Calculated properties

1. InGa6AlP8 in P1, neutral Ga vacancy (site 2 of 6), 32-atom cell, from the pure elements: LAK (remark: doubtful: it includes the strain energy of another functional's geometry) defect formation energy 3.2 eV
2. β-cristobalite SiO2 in I-42d, no. 122, substitutional Re on the Si site, site fraction 1/16: GGA-PBEsol net μ_spin per cell 1 μ_B
3. Ga4Sc3Ge2(10-10) in P-62m, no. 189, 17.8 Å thick: HSE12 (remark: doubtful: it includes the strain energy of another functional's geometry) specific surface energy 1.0 J m-2
4. Bi2Se3 in R-3c, Sn substituting for Bi, 1 in 12: LDA (remark: doubtful: the moment doesn't fit the electron count, so bands are partly filled on this k-mesh) net μ_spin per cell 0.551 μ_B, maximum local spin moment 0.088 μ_B